Calculated properties

compound; space group; theory; shear modulus of elasticity [GPa]; Young's modulus E [GPa]
Hf3Pd6In; P4/mmm, tetragonal; DFT (r2SCAN); 49; 134
CaSe2; Pa-3; r²SCAN+rVV10; 14.8; 40
NaPb6GdTh8Cl48; P-3, trigonal; r²SCAN+rVV10; 8; 22
Mn3Fe4Co9; Pm-3m, cubic; DFT (r2SCAN); 121; 302
DyOF; R-3m; DFT (r2SCAN); 73; 189
SrMg3Pt2; P6/mmm, hexagonal; DFT (r2SCAN); 34; 88
In2VO4(AsO4); Amm2; DFT (r2SCAN); 45; 115
Ba2Cu2O3; C2/m, monoclinic; DFT (r2SCAN); 18; 48
Nd2HfBO2N3; Pnma, orthorhombic; DFT (r2SCAN); 74; 193
Ge31TcTe32; R3m, rhombohedral; r²SCAN+rVV10; 29; 69
LiBeSb; P6_3mc, hexagonal; DFT (r2SCAN); 53; 122
ordered Cs0.5Na2Li0.5Lu5O9; C2/m, monoclinic; DFT (r2SCAN); 30; 77